Calculated properties

When the gas-phase dissociation Mo(tBu)Cl5 → Mo(tBu)Cl4 + Cl is calculated with r2SCAN-D4//ωB97X-D3(BJ) (remark: not checked against measurements; the neutral has a lower form), the bond cleavage energy at 0 K is 1.64 eV.

We ran r2SCAN+rVV10//rev-vdW-DF2 on Mo(C2H4)Cl4 on Mo(110) (remark: the same calculation in rev-vdW-DF2 missed its lab check; some starts fell apart, so it may be short-lived) and found that its ΔE_f [Mo(s), CH4(g), HCl(g), H2(g) reference] is -5.01 eV.

When the gas-phase reaction CoBr2 + SiH4 → CoHBr + SiH3Br is calculated with transition-state theory on r2SCAN-D4//PBE0-D3(BJ) (remark: not checked against measurements; the saddle lies below the separated products; oxidative addition wasn't searched), the log10(k_obs/s⁻¹) under pseudo-first-order conditions, 100 Pa co-reactant, 200 °C is -3.5, the log10(k_obs/s⁻¹) under pseudo-first-order conditions, 100 Pa co-reactant, 300 °C is -2.2 and the log10(k_obs/s⁻¹) under pseudo-first-order conditions, 100 Pa co-reactant, 400 °C is -1.2.

We ran ωB97M-V//ωB97X-D3(BJ) on the gas-phase electron-impact dissociative ionization e + WOCl4(OH2) → WOCl3(OH2)⁺ + Cl + 2e (remark: not checked against measurements) and found that its 0 K thermochemical limit for the reaction is 10.57 eV.

When the fluorine-aluminum pair (F_i–Al_Si) in diamond cubic Si (in its lowest form at each charge) is calculated with HSE06 hybrid DFT, the lowest principal elastic dipole moment at charge 0 (positive sign: defect expands the lattice) is 7.7 eV, the P_2 (q = 0), elastic dipole tensor eigenvalue with P_1 ≤ P_2 ≤ P_3 (positive for expansion) is 7.7 eV and the largest eigenvalue of the defect force-dipole tensor at charge 0 (positive when the defect expands the lattice) is 16.7 eV.

We ran r2SCAN+rVV10 on the reaction BH3(g) → BH2* + H* (dissociative adsorption) at the two atoms of one dimer (bare Si and bare Si) on clean 2×1-reconstructed Si(001) surface with one Sb impurity just beneath the reaction site (2.36 nm² cell) and found that its ZPE(TS) − ZPE(adsorbed state) is -0.05 eV, its ΔZPE of the transition state relative to the separated reactants is 0.06 eV, its ZPE(adsorbed state before reaction) − ZPE(separated reactants) is 0.11 eV and its zero-point energy correction to the reaction energy from the separated reactants to the product is 0.07 eV.

We ran DFT-LDA on bilayer WS2 (0° twist, sliding from AbA BcB to AbA CaC) (at +2% biaxial strain, sites lettered from the bottom, anions in capitals) (remark: not checked against measurements) and found that its lattice parameter fixed to that of the isolated monolayer at the same strain is 3.193 Å, its change in electrostatic potential difference across the slab (vacuum above minus vacuum below) is 179.5 mV, its switchable P_2D (half the absolute change in vertical dipole per area) is 0.795 pC/m, its barrier height along the sliding path is 19.05 meV per unit cell, its lateral sliding barrier divided by the in-plane cell area is 2.157 meV Å⁻² and its maximum interlayer shear stress is 601 MPa.

We ran HSE06 on r2SCAN geometries on an O atom (bonded to 1 In, 1 Ga and 1 Zn at 1.84 to 2.10 Å) in amorphous In-Ga-Zn oxide (In:Ga:Zn = 4:2:3) (defect-free, quenched sample 4) (remark: such values missed their lab check; a learned potential made the glass) and found that its ¹⁷O quadrupolar coupling constant C_Q is 4.70 MHz.